SevenNet-0 (machine-learned potential) gives ZrNiF6 (No. 148) a minimum optical phonon frequency ω_min at the Γ point (imaginary modes negative) of 25.68 cm⁻¹. r²SCAN predicts that Zr4CN (Cmmm) (+1% biaxial strain in the (010) plane) has a minimum optical phonon frequency ω_min at the Γ point (imaginary modes negative) of 72.17 cm⁻¹.